Simulation summary

EAM (force field) run on Pd (palladium) [Fm-3m] finished: energy relative to the bcc structure = -25.81 meV/atom